| formula | case | functional | remark | result |
|---|---|---|---|---|
| tetragonal (P42/nmc) Hf0.5Zr0.5O2 with Al on 9.38% of the cation sites and P on 9.38% of the cation sites | stress-free, one quasi-random Hf13Zr13Al3P3O64 cell | r2SCAN+rVV10 | the tetragonal cell is distorted, and is tetragonal only on average | mean Born effective charge of Al 3.39 e; mean Born effective charge of Hf 5.17 e; mean Born effective charge of Zr 5.25 e; mean Born effective charge of P 4.14 e; mean Born effective charge of O -2.47 e |
| wurtzite Al0.75Sc0.25N with Y on 8.33% of the cation sites | (0001) film at +3% biaxial strain, one quasi-random Al32Sc12Y4N48 cell | r2SCAN+rVV10 | - | mean Born effective charge of Al (perpendicular to c) 2.64 e; mean Born effective charge of Al (along c) 2.82 e; mean Born effective charge of Y (perpendicular to c) 3.16 e; mean Born effective charge of Y (along c) 3.46 e; mean Born effective charge of Sc (perpendicular to c) 2.97 e; mean Born effective charge of Sc (along c) 3.41 e |
| wurtzite AlN with Y on 8.33% of the cation sites | (0001) film at -1% biaxial strain, one quasi-random Al44Y4N48 cell | r2SCAN+rVV10 | - | mean Born effective charge of Al (perpendicular to c) 2.55 e; mean Born effective charge of Al (along c) 2.69 e; mean Born effective charge of Y (perpendicular to c) 3.23 e; mean Born effective charge of Y (along c) 3.33 e; mean Born effective charge of N (perpendicular to c) -2.61 e; mean Born effective charge of N (along c) -2.75 e |
| P21/c HfO2 co-doped with 12.5% Al and 6.25% Ti on the cation sublattice, charge-compensated by vacancies on 3.12% of O sites | cell and ions relaxed to zero stress, single Hf26Al4Ti2O62 SQS cell | r2SCAN+rVV10 | - | mean Born effective charge of Al 3.30 e; mean Born effective charge of Hf 5.06 e; mean Born effective charge of Ti 5.02 e; mean Born effective charge of O -2.50 e |
| Hf0.5Zr0.5O2:Al (18.8 cat%) in the monoclinic P21/c phase with compensating V_O on 4.69% of sites | cell and ions relaxed to zero stress, single Hf13Zr13Al6O61 SQS cell | r2SCAN+rVV10 | - | mean Born effective charge of Al 3.22 e; mean Born effective charge of Hf 5.04 e; mean Born effective charge of Zr 5.11 e; mean Born effective charge of O -2.48 e |
| wz-AlN:Zn,Zr with 8.33% Zn and 8.33% Zr as percentages of all cation sites | cell and ions relaxed to zero stress, single Al40Zn4Zr4N48 SQS cell | r2SCAN+rVV10 | - | mean Born effective charge of Al (perpendicular to c) 2.58 e; mean Born effective charge of Al (along c) 2.74 e; mean Born effective charge of Zn (perpendicular to c) 1.80 e; mean Born effective charge of Zn (along c) 1.99 e; mean Born effective charge of Zr (perpendicular to c) 3.81 e; mean Born effective charge of Zr (along c) 4.40 e |
| wurtzite Al0.83Sc0.17N containing 4.17 at.% yttrium relative to total cations | cell and ions relaxed to zero stress, single Al38Sc8Y2N48 SQS cell | r2SCAN+rVV10 | - | mean Born effective charge of Al (perpendicular to c) 2.59 e; mean Born effective charge of Al (along c) 2.71 e; mean Born effective charge of Y (perpendicular to c) 3.18 e; mean Born effective charge of Y (along c) 3.35 e; mean Born effective charge of Sc (perpendicular to c) 3.01 e; mean Born effective charge of Sc (along c) 3.23 e |
| wurtzite AlN containing 4.17 at.% dysprosium relative to total cations | cell and ions relaxed to zero stress, single Al46Dy2N48 SQS cell | r2SCAN+rVV10 | - | mean Born effective charge of Al (perpendicular to c) 2.55 e; mean Born effective charge of Al (along c) 2.69 e; mean Born effective charge of Dy (perpendicular to c) 3.08 e; mean Born effective charge of Dy (along c) 3.24 e; mean Born effective charge of N (perpendicular to c) -2.57 e; mean Born effective charge of N (along c) -2.72 e |